Formula, Symmetry, System, Theory, Remark, Result
CdInPS, "R3m, #160", "substitutional gold on the cadmium site, 1-in-7 replacement", r2SCAN meta-GGA, -, cell parameter a 4.148 Å; c-axis length 20.45 Å; per-atom volume change ΔV/V0 -0.887 %
namansilite (NaMnSi2O6), -, -, HSE06 hybrid DFT, -, calculated largest energy gap near the Fermi level 3.041 eV; calculated E_LUMO − E_HOMO 3.041 eV; maximum spin magnetic moment on a single atom 3.483 μB
Pb3Mn3P2TeO14, P321, "neutral Te-on-Pb antisite, 46-atom cell", M06-SX, not the ground state, calculated largest energy gap near the Fermi level 3.300 eV; calculated E_LUMO − E_HOMO 3.300 eV; total spin moment ms of the cell 30 μB; maximum spin magnetic moment on a single atom 4.602 μB
BaRh2Zn, "R-3m, #166", "substitutional silver on the rhodium site, 6.25% Ag-doped", r2SCAN+SOC, -, D(E) averaged from about 0.4 eV below to about 0.4 eV above EF 0.583 states/eV per atom
ZnCuMo2O8, "P-1, #2", -, HSE06 hybrid DFT, doubtful: the result may have an error that comes from the set-up or the analysis, median of the energy distribution of optical transitions 8.054 eV
KLaIn2Cl6, R3, "neutral Cl vacancy (site 2 of 2), 30-atom cell", DFT-LDA, -, total spin moment ms of the cell 1 μB; maximum spin magnetic moment on a single atom 0.391 μB
SrPd4Bi2, "I4/mcm, #140", -, DFT (PBEsol), -, bulk modulus K 95 GPa
Ti2Sn, "P63/mmc, #194", "(10-10) facet, film 16.3 angstroms in thickness", r2SCAN-L, -, D(E) averaged from about 0.2 eV below to about 0.2 eV above EF 0.921 states/eV per atom
RuPdGaAl, F-43m, "Zn substituting for Ga, 1 in 8", DFT (PBEsol), -, energy of substitution 0.05 eV
CaMg2S3, "P-3m1, #164", "(10-10) facet, film 9.8 angstroms in thickness", PBEsol+D3, -, ionization potential 3.99 eV
Pd7InSb2, "I4/mmm, #139", -, r2SCAN meta-GGA, -, D(E) averaged from about 0.4 eV below to about 0.4 eV above EF 0.323 states/eV per atom
NbAu2, "P6/mmm, #191", "substitutional lithium on the niobium site, 1-in-9 replacement", DFT (PBEsol), doubtful, energy of substitution 0.16 eV